Simulation summary

Within r²SCAN, Ag4TeSe2 [P1] is found to have a single-crystal elastic constant C45 of 3.4 GPa, a single-crystal elastic constant C46 of 0.5 GPa and a single-crystal elastic constant C56 of -0.8 GPa.

Ba3AlO4F [Pnma] was studied in r²SCAN, where its single-crystal elastic constant C11 equals 128 GPa, its single-crystal elastic constant C12 equals 59.9 GPa, its single-crystal elastic constant C13 equals 49.6 GPa, its single-crystal elastic constant C22 equals 150 GPa, its single-crystal elastic constant C23 equals 66.3 GPa and its single-crystal elastic constant C33 equals 108 GPa.

Within r²SCAN, hexagonal Al$_2$AuHf$_6$ [P$\bar{6}$2m, #189] is found to have a single-crystal elastic constant C11 of 217 GPa, a single-crystal elastic constant C12 of 94.0 GPa, a single-crystal elastic constant C13 of 82.4 GPa, a single-crystal elastic constant C33 of 202 GPa and a single-crystal elastic constant C44 of 84.7 GPa.

Within r²SCAN, ZrTaNb4 [C2/m] is found to have a single-crystal elastic constant C11 of 203 GPa, a single-crystal elastic constant C12 of 127 GPa, a single-crystal elastic constant C13 of 134 GPa, a single-crystal elastic constant C22 of 234 GPa, a single-crystal elastic constant C23 of 114 GPa and a single-crystal elastic constant C33 of 212 GPa.

Within r²SCAN, monoclinic CuNi$_5$Pt$_4$ [C2/m, #12] is found to have a single-crystal elastic constant C46 of 8.9 GPa.

orthorhombic AlF$_6$PdRb [Pnma, #62] was studied in r²SCAN, where its single-crystal elastic constant C44 equals 42.6 GPa, its single-crystal elastic constant C55 equals 23.5 GPa and its single-crystal elastic constant C66 equals 27.3 GPa.

cubic Fe$_4$P$_{12}$Zr [Im$\bar{3}$, #204] was studied in r²SCAN, where its single-crystal elastic constant C11 equals 366 GPa, its single-crystal elastic constant C12 equals 73.7 GPa and its single-crystal elastic constant C44 equals 127 GPa.

triclinic C$_{18}$H$_{20}$MnN$_4$O$_8$ [P$\bar{1}$, #2] was studied in r2SCAN+rVV10, where its single-crystal elastic constant C45 equals 6.5 GPa, its single-crystal elastic constant C46 equals 0.6 GPa and its single-crystal elastic constant C56 equals -3.5 GPa.

Within r2SCAN+U, monoclinic Mg$_4$O$_9$W$_2$ [C2/c, #15] is found to have a single-crystal elastic constant C46 of -8.6 GPa.

monoclinic Ba$_8$Ge$_2$In [C2/m, #12] was studied in r²SCAN, where its single-crystal elastic constant C11 equals 26.9 GPa, its single-crystal elastic constant C12 equals 11.0 GPa, its single-crystal elastic constant C13 equals 10.3 GPa, its single-crystal elastic constant C22 equals 32.3 GPa, its single-crystal elastic constant C23 equals 10.7 GPa and its single-crystal elastic constant C33 equals 27.0 GPa.

Within r²SCAN, tetragonal AgCuPd$_6$ [P4/mmm, #123] is found to have a single-crystal elastic constant C11 of 202 GPa, a single-crystal elastic constant C12 of 152 GPa, a single-crystal elastic constant C13 of 147 GPa, a single-crystal elastic constant C33 of 205 GPa, a single-crystal elastic constant C44 of 72.9 GPa and a single-crystal elastic constant C66 of 75.0 GPa.

Within r2SCAN+rVV10, cubic Cr$_2$CuTe$_4$ [Fd$\bar{3}$m, #227] is found to have a single-crystal elastic constant C11 of 98.7 GPa, a single-crystal elastic constant C12 of 48.4 GPa and a single-crystal elastic constant C44 of 21.2 GPa.